Computed values

Hf2GaC (R-3m)
functional: HSE12
theoretical band-gap energy: 0.00 eV

Ir1 La2 (10-10) surface (P-3m1), 3.6 Å film
functional: DFT (PBEsol)
N(E) within ~0.2 eV of EF: 1.783 states/eV per atom

C2 Mg1 (P4_2/mnm)
functional: SCAN+rVV10
theoretical largest energy gap near the Fermi level: 2.934 eV
theoretical energy gap between occupied and unoccupied states: 2.934 eV

Al1 Ca1 Ga2 In1 Ir1 (Pmma), sodium incorporated on the calcium sublattice (Na_{Ca}), 1 in 4
functional: DFT (PBEsol)
ΔE_sub: 1.40 eV

Cd4 Se5 Sn1 (I4/mmm)
functional: r2SCAN meta-GGA
N(E) within ~0.2 eV of EF: 0.119 states/eV per atom

Co2 Si1 (Pnma), lithium incorporated on the cobalt sublattice (Li_{Co}) (site 1 of 2), 1 in 16
functional: r2SCAN meta-GGA
remark: doubtful: it includes the strain energy of another functional's geometry
ΔE_sub: 0.19 eV

AgAuS2 (P21/c), neutral Ag vacancy, 32-atom cell, from the pure elements
functional: rev-vdW-DF2
remark: doubtful: it includes the strain energy of another functional's geometry
E_form: 0.98 eV

As1 Ga2 N1 (Pm), carbon incorporated on the nitrogen sublattice (C_{N}) (site 3 of 3), 1 in 6
functional: r2SCAN meta-GGA
ΔE_sub: 1.21 eV

Co4 Ga1 Se8 (001) surface (F-43m), 10.0 Å film
functional: r2SCAN meta-GGA
N(E) within ~0.2 eV of EF: 0.428 states/eV per atom

TiGeO4 (Pmc21), N substituting for O (next to 2 Ge and 1 Ti), 1 in 16
functional: HSE06 hybrid DFT
remark: doubtful: it includes the strain energy of another functional's geometry
ΔE_sub: 4.92 eV

Pd1 Ti5 (Cmmm), tungsten incorporated on the titanium sublattice (W_{Ti}) (site 2 of 3), 1 in 20
functional: r2SCAN meta-GGA
unit cell dimension a: 4.424 Å
unit cell dimension b: 13.75 Å
cell length c: 3.235 Å
mean dopant–neighbour distance over the 14 closest atoms: 2.933 Å
volumetric strain based on volume per atom: -0.363 %

Cs1 Fe2 Sb2 (I4/mmm)
functional: WC
remark: doubtful: the cells may differ in a second way, such as a distortion that only some of them made, so their differences needn't come from the stated change
magnetic moment: 0.77 Bohr magnetons per atom

HgZn5S4Se2 (P3m1)
functional: r2SCAN meta-GGA
unit cell dimension a: 3.927 Å
cell length c: 19.41 Å

Ag1 Al3 Ge2 Sc3 (P31m), neutral missing aluminum atom (v_{Al}), 27-atom cell
functional: SOGGA
N(E) within ~0.4 eV of EF: 0.499 states/eV per atom

Ca2 I6 Mn1, tellurium incorporated on the iodine sublattice (Te_{I}) in a sheet, 1 in 24
functional: DFT (PBEsol)
ΔE_sub: 1.84 eV

Al4 Au4 Ba3 (I-42m), neutral interstitial gold (Au_{i}), 33-atom cell, from the pure elements
functional: r2SCAN meta-GGA
E_form: 0.48 eV